Calculated properties

| Formula | Symmetry | Theory | Volume per atom [Å³ per atom] |
|---|---|---|---|
| rhombohedral ordered Sr₀.₅Ca₀.₅O₂ | R3̄, no. 148 | r²SCAN | 14.5 |
| orthorhombic GaHf₈CsSi₅Te₂ | Amm2, no. 38 | r²SCAN+rVV10 | 20.2 |
| rhombohedral GaNa₂IO₆ | R3, no. 146 | r²SCAN | 12.1 |
| CsPaSb2 | P-3m1 | r²SCAN+rVV10 | 39.9 |
| monoclinic Hf₆Y₅La₂N₁₅ | Cm, no. 8 | r²SCAN | 13.8 |
| monoclinic VAuO₄ | C2/c, no. 15 | r²SCAN+U | 15.4 |
| tetragonal Re₄WNbTa₄ | I4/mmm, no. 139 | r²SCAN | 16.3 |
| cubic Cu₄MgLi | F4̄3m, no. 216 | GGA-PBEsol | 13.5 |
| Cu2Ti4O9 | C2/m | r²SCAN | 13.4 |
| rhombohedral Bi₁₄Zr₂₁CsN₁₄ | R3̄, no. 148 | r²SCAN | 22.9 |
| InSbSe2 | R-3m | r²SCAN+rVV10 | 26.6 |
| orthorhombic CdGeAs₂ | Pmc2₁, no. 26 | r²SCAN | 25.4 |
| Bi2Re2O9 | Pbcn | r²SCAN | 13.2 |
| NaHfO(AsO4) | C2/c | r²SCAN | 13.4 |
| tetragonal V₄Ag₂CaO₁₂ | P4/nbm, no. 125 | r²SCANh | 14.0 |
| tetragonal RuSc₅S₄ | I4/m, no. 87 | r²SCAN | 18.5 |